According to MACE-MPA-0 (machine-learned potential), the Sc-Au-Zn compound Sc3Au2Zn (P4/mmm) has a Hill-averaged shear modulus GH of 40.11 GPa, a Young's modulus (Voigt–Reuss–Hill average) of 102.5 GPa, a c11 of 113.7 GPa, a c12 of 60.26 GPa, a c13 of 57.77 GPa and a c33 of 113.8 GPa.

At the PET-OMAD-S+D3(BJ) (machine-learned potential) level, barium strontium calcium arsenide (BaSrCaAs2) (Cmc2_1) (remark: doubtful: it relaxed to a cell whose proportions differ from the given one's by over 8%) shows a Hill-averaged shear modulus GH of 20.72 GPa, a Young's modulus (Voigt–Reuss–Hill average) of 52.10 GPa, a VRH Poisson's ratio of 0.257, an aggregate compressional wave velocity VP of 3.736 km/s, a S-wave velocity of the polycrystalline material of 2.137 km/s and a θD from the mean sound velocity of 226.6 K.

At the LDA level, Zn4SeS2Te (Pmm2) shows a Hill-averaged shear modulus GH of 18.07 GPa, a Young's modulus (Voigt–Reuss–Hill average) of 44.48 GPa, a highest phonon frequency at q = 0 for the cell used in the calculation of 302.5 1/cm, an energy of mixing ΔE_mix (reference states: Zn4Se3Te and Zn4S3Te, both in space group Pmm2) of 4.778 meV atom⁻¹ and a VRH Poisson's ratio of 0.231.

According to MACE-MPA-0 (machine-learned potential), the Ti-Nb-Co compound TiNb2Co (Imm2) has a Hill-averaged shear modulus GH of 32.68 GPa, a Young's modulus (Voigt–Reuss–Hill average) of 92.49 GPa, a VRH Poisson's ratio of 0.415, an aggregate compressional wave velocity VP of 5.403 km/s, a S-wave velocity of the polycrystalline material of 2.059 km/s and a θD from the mean sound velocity of 277.4 K.

At the PBEsol level, scandium copper gallium oxide (ScCu2GaO4) (P-3m1) shows a Hill-averaged shear modulus GH of 51.62 GPa, a Young's modulus (Voigt–Reuss–Hill average) of 139.4 GPa, a c11 of 217.9 GPa, a c12 of 80.83 GPa and a c13 of 109.7 GPa.

According to SevenNet-0 (machine-learned potential), the Ni-Ag-In compound NiAgIn (Imma) has a Hill-averaged shear modulus GH of 30.59 GPa, a Young's modulus (Voigt–Reuss–Hill average) of 81.71 GPa, a VRH Poisson's ratio of 0.336, an aggregate compressional wave velocity VP of 3.849 km/s, a S-wave velocity of the polycrystalline material of 1.913 km/s and a θD from the mean sound velocity of 241.1 K.

At the PBEsol level, Cs4KNaAt6 (C2/m) shows a Hill-averaged shear modulus GH of 4.41 GPa, a Young's modulus (Voigt–Reuss–Hill average) of 11.55 GPa, a highest phonon frequency at q = 0 for the cell used in the calculation of 111.9 1/cm, an energy of mixing ΔE_mix (reference states: Cs2KAt3 and Cs2NaAt3, both in space group P-3m1) of 1.769 meV atom⁻¹, a VRH Poisson's ratio of 0.310 and an aggregate compressional wave velocity VP of 1.811 km/s.

According to PET-OMat-S (machine-learned potential), lanthanum tantalum germanide (LaTaGe) (P4/nmm) has a Hill-averaged shear modulus GH of 19.39 GPa, a Young's modulus (Voigt–Reuss–Hill average) of 51.77 GPa, a c11 of 93.16 GPa, a c12 of 84.34 GPa, a c13 of 29.38 GPa and a c33 of 53.05 GPa.

According to PBEsol, MoW3O6 (R3) has a Hill-averaged shear modulus GH of 184.1 GPa, a Young's modulus (Voigt–Reuss–Hill average) of 461.4 GPa, a highest phonon frequency at q = 0 for the cell used in the calculation of 726.9 1/cm, an energy of mixing ΔE_mix (reference states: Mo2O3 and W2O3, both in space group R-3c) of -6.676 meV atom⁻¹, a VRH Poisson's ratio of 0.253 and an aggregate compressional wave velocity VP of 6.858 km/s.

According to MACE-MPA-0 (machine-learned potential), the Nb-Mo-Ru compound Nb3MoRu2 (P4/mmm) has a Hill-averaged shear modulus GH of 66.41 GPa, a Young's modulus (Voigt–Reuss–Hill average) of 181.5 GPa, a c11 of 323.2 GPa, a c12 of 196.7 GPa, a c13 of 166.4 GPa and a c33 of 336.5 GPa.

According to r²SCAN, barium magnesium antimonide (BaMg2Sb2) (Fddd) has a Hill-averaged shear modulus GH of 18.82 GPa, a Young's modulus (Voigt–Reuss–Hill average) of 48.48 GPa, a VRH Poisson's ratio of 0.288, an aggregate compressional wave velocity VP of 3.842 km/s and a S-wave velocity of the polycrystalline material of 2.096 km/s.

At the SevenNet-l3i5 (machine-learned potential) level, In2PbBr2I2 (C2/m) shows a Hill-averaged shear modulus GH of 3.64 GPa, a Young's modulus (Voigt–Reuss–Hill average) of 9.74 GPa, a VRH Poisson's ratio of 0.338, an aggregate compressional wave velocity VP of 1.751 km/s, a S-wave velocity of the polycrystalline material of 0.866 km/s and a θD from the mean sound velocity of 83.54 K.

At the MACE-MPA-0 (machine-learned potential) level, sodium lithium antimonide (Na2LiSb) (F-43m) shows a Hill-averaged shear modulus GH of 15.01 GPa, a Young's modulus (Voigt–Reuss–Hill average) of 38.44 GPa, a c11 of 40.78 GPa, a c12 of 23.41 GPa, a c44 of 21.64 GPa and a VRH Poisson's ratio of 0.281.

At the PET-MAD-S 1.6 (machine-learned potential) level, Ag2MgI4 (P-42m) shows a Hill-averaged shear modulus GH of 5.34 GPa, a Young's modulus (Voigt–Reuss–Hill average) of 14.31 GPa, a c11 of 19.50 GPa, a c12 of 11.28 GPa, a c13 of 13.84 GPa and a c33 of 18.51 GPa.

At the PBEsol level, Rb4HClBr2 (P2/m) shows a Hill-averaged shear modulus GH of 7.32 GPa, a Young's modulus (Voigt–Reuss–Hill average) of 18.63 GPa, a VRH Poisson's ratio of 0.272, an aggregate compressional wave velocity VP of 2.737 km/s and a S-wave velocity of the polycrystalline material of 1.531 km/s.

At the N12 level, NaCaBN2 (I-4m2) shows a Hill-averaged shear modulus GH of 11.20 GPa, a Young's modulus (Voigt–Reuss–Hill average) of 31.57 GPa, a c11 of 83.20 GPa, a c12 of 54.26 GPa and a c13 of 43.05 GPa.

At the PET-OMAD-S (machine-learned potential) level, mercury zinc telluride (Hg2ZnTe3) (Imm2) shows a Hill-averaged shear modulus GH of 13.96 GPa, a Young's modulus (Voigt–Reuss–Hill average) of 37.79 GPa, a VRH Poisson's ratio of 0.353, an aggregate compressional wave velocity VP of 2.906 km/s, a S-wave velocity of the polycrystalline material of 1.384 km/s and a θD from the mean sound velocity of 145.6 K.

At the PET-OMat-S (machine-learned potential) level, ZrTi2W (P4/mmm) shows a Hill-averaged shear modulus GH of 28.75 GPa, a Young's modulus (Voigt–Reuss–Hill average) of 79.31 GPa, a c11 of 170.3 GPa, a c12 of 89.60 GPa, a c13 of 86.49 GPa and a c33 of 129.2 GPa.

At the PBEsol level, InAlGa2PSb3 (Cm) shows a Hill-averaged shear modulus GH of 29.60 GPa, a Young's modulus (Voigt–Reuss–Hill average) of 75.28 GPa, a highest phonon frequency at q = 0 for the cell used in the calculation of 360.8 1/cm, an energy of mixing ΔE_mix (reference states: InGa3PSb3 and InAl3PSb3, both in space group R3m) of 2.024 meV atom⁻¹, a VRH Poisson's ratio of 0.272 and a hardness (Vickers, empirical estimate) of 4.470 GPa.

At the MACE-MPA-0 (machine-learned potential) level, yttrium nickel mercury silicide (YNiHgSi2) (I-4m2) shows a Hill-averaged shear modulus GH of 39.35 GPa, a Young's modulus (Voigt–Reuss–Hill average) of 104.3 GPa, a c11 of 154.1 GPa, a c12 of 75.10 GPa, a c13 of 68.81 GPa and a c33 of 164.4 GPa.

At the MACE-MPA-0 (machine-learned potential) level, SrCu2Ge (R-3m) shows a Hill-averaged shear modulus GH of 26.27 GPa, a Young's modulus (Voigt–Reuss–Hill average) of 65.94 GPa, a c11 of 132.6 GPa, a c12 of 44.39 GPa, a c13 of 8.01 GPa and a c33 of 61.22 GPa.

At the MACE-MPA-0 (machine-learned potential) level, HgAsP (R3m) (remark: doubtful: it relaxed to a cell whose proportions differ from the given one's by over 8%) shows a Hill-averaged shear modulus GH of 10.52 GPa, a Young's modulus (Voigt–Reuss–Hill average) of 27.55 GPa and a VRH Poisson's ratio of 0.309.

At the SevenNet-0 (machine-learned potential) level, Mg2Cd4S3Se3 (P2/m) shows a Hill-averaged shear modulus GH of 26.10 GPa, a Young's modulus (Voigt–Reuss–Hill average) of 69.10 GPa, a VRH Poisson's ratio of 0.324, an aggregate compressional wave velocity VP of 4.330 km/s, a S-wave velocity of the polycrystalline material of 2.209 km/s and a θD from the mean sound velocity of 265.0 K.

According to PBEsol, potassium cadmium phosphide (KCdP) (P-6m2) has a Hill-averaged shear modulus GH of 19.78 GPa, a Young's modulus (Voigt–Reuss–Hill average) of 49.62 GPa, a c11 of 101.5 GPa, a c12 of 42.20 GPa and a c13 of 6.68 GPa.

At the PET-OMat-S (machine-learned potential) level, Sc2TeS (R3m) shows a Hill-averaged shear modulus GH of 48.11 GPa, a Young's modulus (Voigt–Reuss–Hill average) of 120.3 GPa, a c11 of 130.6 GPa, a c12 of 41.82 GPa, a c13 of 57.74 GPa and a c33 of 153.1 GPa.

According to PET-OMat-S+D3(BJ) (machine-learned potential), BaMgPH (P6_3mc) has a Hill-averaged shear modulus GH of 29.32 GPa, a Young's modulus (Voigt–Reuss–Hill average) of 71.84 GPa, a c11 of 84.63 GPa, a c12 of 30.72 GPa, a c13 of 24.69 GPa and a c33 of 66.58 GPa.

According to PET-OMat-S (machine-learned potential), Ag2HgSnSTe3 (Cm) has a Hill-averaged shear modulus GH of 12.80 GPa, a Young's modulus (Voigt–Reuss–Hill average) of 34.41 GPa, a VRH Poisson's ratio of 0.344, an aggregate compressional wave velocity VP of 2.969 km/s, a S-wave velocity of the polycrystalline material of 1.449 km/s and a θD from the mean sound velocity of 152.1 K.

At the MACE-MPA-0 (machine-learned potential) level, the Ir-Co-Ni compound Ir2CoNi (C2/m) shows a Hill-averaged shear modulus GH of 157.6 GPa, a Young's modulus (Voigt–Reuss–Hill average) of 401.1 GPa, a VRH Poisson's ratio of 0.273, an aggregate compressional wave velocity VP of 5.601 km/s, a S-wave velocity of the polycrystalline material of 3.132 km/s and a θD from the mean sound velocity of 441.7 K.

At the PET-MAD-S 1.6 (machine-learned potential) level, the Ba-Sr-Sc compound Ba2SrSc (P4mm) shows a Hill-averaged shear modulus GH of 8.98 GPa, a Young's modulus (Voigt–Reuss–Hill average) of 22.06 GPa, a c11 of 21.77 GPa, a c12 of 10.30 GPa, a c13 of 9.66 GPa and a c33 of 19.04 GPa.

According to PET-MAD-S 1.6 (machine-learned potential), RuPtAgAl3 (Amm2) has a Hill-averaged shear modulus GH of 64.85 GPa, a Young's modulus (Voigt–Reuss–Hill average) of 170.7 GPa, a VRH Poisson's ratio of 0.316, an aggregate compressional wave velocity VP of 5.166 km/s, a S-wave velocity of the polycrystalline material of 2.679 km/s and a θD from the mean sound velocity of 363.1 K.

According to rVV10, InGeTe3 (R-3) has a Hill-averaged shear modulus GH of 12.71 GPa, a Young's modulus (Voigt–Reuss–Hill average) of 33.01 GPa, a c11 of 63.55 GPa, a c12 of 24.42 GPa, a c13 of 13.83 GPa and a c33 of 32.42 GPa.

At the Stillinger-Weber (force field) level, Zn5S4Se (I-4) shows a Hill-averaged shear modulus GH of 28.45 GPa, a Young's modulus (Voigt–Reuss–Hill average) of 76.15 GPa, a c11 of 114.6 GPa, a c12 of 61.82 GPa, a c13 of 61.91 GPa and a c33 of 107.5 GPa.